Task: estimate the HSE06 result for Cu2AgSbS4 (I-42m).
Answer: theoretical VBM–CBM gap 1.0 eV

Q: What does r²SCAN give for the Pt5Fe (1 5 1) surface (Cmmm)?
A: The surface energy γ is 2.0 J m-2.

Task: estimate the r2SCAN+rVV10 result for SrY2Se4 (Pnma).
Answer: rigidity modulus 29 GPa and Young's modulus E 74 GPa

Task: estimate the r²SCAN result for the Tc4Ti3U (1 1 2) surface (Pmmm).
Answer: r2SCAN E_ads(H2, molecular) -0.22 eV

Task: estimate the r2SCAN+rVV10 result for the ZnLa3O (0 0 1) surface (Cmcm).
Answer: E_vac − EF 2.6 eV

Q: What does r2SCAN+rVV10 give for the (10-11) surface of RbLi6TaO6 (R-3m)?
A: The surface energy γ is 0.8 J m-2.

Task: estimate the r²SCAN result for the (211) surface of Th2Cu2Sn (P4/mbm).
Answer: surface energy γ 1.2 J m-2

Q: What does r²SCAN give for Cr2V3 (I4/mmm)?
A: The magnetic moment is 0.2 Bohr magnetons per atom.